* Al3Hf2Zr2(10-12) surface (P6/mmm, hexagonal): the study of adsorption in HSE06+D4 (starting from r2SCAN's structures) HSE06-D4 E_ad of H -1.38 eV
* CNTi2(1 1 0) surface (P4/mmm, tetragonal): the study of adsorption in HSE06+D4 (starting from r2SCAN's structures) HSE06-D4 E_ad of H 0.02 eV, HSE06-D4 E_ad of N 0.07 eV, difference in adsorption energies ΔE_ads(H) − ΔE_ads(N) from D4-corrected HSE06 -0.05 eV
* FeSi-type ruthenium monosilicide(1 0 0) surface: the study of adsorption in HSE06+D4 (starting from r2SCAN's structures) HSE06-D4 E_ad of H -0.54 eV
* AgCuSnTe3(0 0 1) surface (P2_1/m, monoclinic): the study of adsorption in HSE06+D4 (starting from r2SCAN+rVV10's structures) HSE06-D4 E_ad of H -0.09 eV, E_ads of CO (HSE06+D4) -0.18 eV, difference in adsorption energies (H minus CO) at the HSE06-D4 level 0.10 eV
* Hf2OZr(0 2 1) surface (Cc, monoclinic): the study of adsorption in HSE06+D4 (starting from r2SCAN's structures) HSE06-D4 E_ad of H -1.53 eV
* Ge3Hf3Ni(2 0 -1) surface (C2/m, monoclinic): the study of adsorption in HSE06+D4 (starting from r2SCAN's structures) HSE06-D4 E_ad of H -1.05 eV, HSE06-D4 E_ad of S -2.82 eV, difference in adsorption energies ΔE_ads(H) − ΔE_ads(S) from D4-corrected HSE06 1.77 eV
* CoCuGe2Zr2(0001) surface (P3m1, trigonal): the study of adsorption in HSE06+D4 (starting from r2SCAN's structures) HSE06-D4 E_ad of H -1.16 eV, HSE06-D4 E_ad of N -4.14 eV, difference in adsorption energies ΔE_ads(H) − ΔE_ads(N) from D4-corrected HSE06 2.98 eV
* Cu3La(10-10) surface (P6_3/mmc, hexagonal): the study of adsorption in HSE06+D4 (starting from r2SCAN's structures) HSE06-D4 E_ad of H -0.55 eV
* Mg2O5Te(1 0 0) surface (C2/c, monoclinic): the study of adsorption in HSE06+D4 (starting from r2SCAN's structures) HSE06-D4 E_ad of H -0.221 eV
* BiMg2N(0001) surface (R-3m, rhombohedral): the study of adsorption in HSE06+D4 (starting from r2SCAN+rVV10's structures) HSE06-D4 E_ad of H -0.44 eV
* PdAu6 (R-3m), (0001) surface: the study of adsorption in HSE06+D4 (starting from r2SCAN's structures) HSE06-D4 E_ad of H 0.05 eV, E_ads of CO (HSE06+D4) -0.94 eV, difference in adsorption energies (H minus CO) at the HSE06-D4 level 0.99 eV
* dirubidium trisulfide(1 1 0) surface (Cmc2_1, orthorhombic): the study of adsorption in HSE06+D4 (starting from r2SCAN+rVV10's structures) HSE06-D4 E_ad of H 0.26 eV
* Cs2F5KOZr(1 0 0) surface (I4mm, tetragonal): the study of adsorption in HSE06+D4 (starting from r2SCAN's structures) (remark: at this coverage) HSE06-D4 E_ad of H 1.35 eV
* NbTe3(0 1 0) surface (Cmcm, orthorhombic): the study of adsorption in HSE06+D4 (starting from r2SCAN's structures) HSE06-D4 E_ad of H 0.29 eV
* D022-Ga3Ti(1 1 2) surface, slab: large: the study of adsorption in HSE06+D4 (starting from r2SCAN's structures) HSE06-D4 E_ad of H -0.33 eV
* cubic barium metastannate(2 1 1) surface (Pm-3m, cubic): the study of adsorption in HSE06+D4 (starting from r2SCAN's structures) HSE06-D4 E_ad of H -0.73 eV
* Ge4Ta3Y2(0 1 0) surface (Pnma, orthorhombic): the study of adsorption in HSE06+D4 (starting from r2SCAN's structures) HSE06-D4 E_ad of H -1.04 eV, E_ads of OH (HSE06+D4) -1.941 eV, difference in adsorption energies (H minus OH) at the HSE06-D4 level 0.91 eV
* AgCd2InSe4(1 0 1) surface (I-42m, tetragonal): the study of adsorption in HSE06+D4 (starting from r2SCAN+rVV10's structures) (remark: at this coverage) HSE06-D4 E_ad of H 1.00 eV
* CuGe3La2Ni4(1 1 2) surface (P-4m2, tetragonal): the study of adsorption in HSE06+D4 (starting from r2SCAN's structures) HSE06-D4 E_ad of H -0.76 eV, E_ads of CO (HSE06+D4) -1.80 eV, difference in adsorption energies (H minus CO) at the HSE06-D4 level 1.04 eV
* praseodymium orthoarsenate(0 0 1) surface (I4_1/a, tetragonal), slab: large: the study of adsorption in HSE06+D4 (starting from r2SCAN's structures) HSE06-D4 E_ad of H 0.903 eV
* Hf3InN2(10-10) surface (P6_3/mmc, hexagonal): the study of adsorption in HSE06+D4 (starting from r2SCAN's structures) HSE06-D4 E_ad of H -0.84 eV
* half-Heusler MgAuSn (F-43m), (111) surface: the study of adsorption in HSE06+D4 (starting from r2SCAN's structures) (remark: on one of two sides that nearly tie) HSE06-D4 E_ad of H -0.21 eV, difference in adsorption energies (H minus CO) at the HSE06-D4 level 0.22 eV
* Ti3ON (R3c), (11-23) surface: the study of adsorption in HSE06+D4 (starting from r2SCAN's structures) (remark: on one of two sides that nearly tie) HSE06-D4 E_ad of H -1.21 eV
* HfNTi3(0 1 0) surface (Pmn2_1, orthorhombic): the study of adsorption in HSE06+D4 (starting from r2SCAN's structures) HSE06-D4 E_ad of H -1.30 eV, HSE06-D4 E_ad of N -3.10 eV, difference in adsorption energies ΔE_ads(H) − ΔE_ads(N) from D4-corrected HSE06 1.80 eV